| crystal | case | theory | remark | result |
|---|---|---|---|---|
| wurtzite CoO(0001) with 5.7 bridging OH per nm² (a model of cobalt's native oxide) versus amorphous SiO2 with 4.1 OH per nm² | initial uptake of HfCl4 with no inhibitor, precursor at 10 Pa | transition-state theory on rev-vdW-DF2//r2SCAN+rVV10 (no better than guessing on published processes) | this method missed its lab check on sticking probabilities; first steps on ideal surfaces, not a film's selectivity; one patch of a glass that a learned potential made; the slab has a lower form; this approach missed its lab check on selectivity; this method nearly closes the oxide's gap; uptake on oxidised Co may be too high | lg of the uptake rate on surface-oxidised Co relative to that on SiO2, at 150 °C 0.1; lg of the uptake rate on surface-oxidised Co relative to that on SiO2, at 250 °C 0.4; lg of the uptake rate on surface-oxidised Co relative to that on SiO2, at 350 °C 1.0 |
| the Σ57 (445)[1-10] symmetric tilt grain boundary in CsCl-type NiAl | - | r2SCAN + Landauer transport | this method missed its lab check on pure metals' clean boundaries | RA 0.657 fΩ m²; average electron reflection coefficient 41.4 %; ballistic Landauer conductance per unit area 0.6301 ×10¹⁵ S/m² |
| interstitial chlorine just below the silicon-terminated (112) surface of tetragonal WSi2 | 1.2 Cl atoms/nm², most stable site 2.15 to 4.3 Å deep | RPBE on rescaled rev-vdW-DF2 geometries | the same calculation in rev-vdW-DF2 missed its lab check on pure metals; metastable, as a structure with a displaced host atom lies lower | chlorine incorporation energy for μ_Cl = E(HCl) − ½ E(H2) (gas-phase references, negative if exothermic) 8.61 eV; relative energy (on-surface chlorine taken as zero) 9.92 eV |
| m-HfO2 | Hf monovacancy, charge -1, spin 1/2, about C1 symmetry, nucleus: Hf with 7 O at 2.05 to 2.24 Å, 5.77 Å from the atom with the most spin | DD-PBE0 on HSE06 geometries | the state is in doubt; the isotropic part lacks core polarization | ¹⁷⁷Hf Fermi contact hyperfine interaction 1.14 MHz; dipolar ¹⁷⁷Hf hyperfine coupling constant T (A∥ = a_iso + 2T) 0.10 MHz |
| the gas-phase reaction BCl2(OiPr) → BCl2 + OiPr | - | r2SCAN-D4//PBE0-D3(BJ) | not checked against measurements | bond dissociation enthalpy at 298 K 538.5 kJ mol⁻¹ |
| reaction IrCl(CO)3(g) + 1/2 H2(g) → Ir(s) + 3 CO(g) + HCl(g) | - | CCSD(T) with measured sublimation enthalpies | - | enthalpy of reaction at 298 K 1.29 eV |
| (100)-oriented MgO with a clean surface | reaction Mg(hfac)2* + 2 H* (on O) → Mg vacancy holding 2 H + Mg(hfac)2(g) at a top Mg atom (originally bonded to 5 O), 1.41 nm² cell | r2SCAN+rVV10 | not checked against measurements; a state may be metastable; crowded by its periodic images | energy to desorb the etch product 3.14 eV |
| B4 ZnO | N substitutional on O next to a Zn monovacancy, charge 0, spin 1/2, about C1 symmetry, nucleus: Zn with 4 O at 1.93 to 2.07 Å, 2.9 Å from the atom with the most spin | HSE06 | this charge is never the stable one; the isotropic part lacks core polarization | principal component of A(⁶⁷Zn) with the smallest absolute value 0.75 MHz; middle ⁶⁷Zn A-tensor principal value (ordered by magnitude) 1.08 MHz; principal component of A(⁶⁷Zn) with the largest absolute value 2.50 MHz |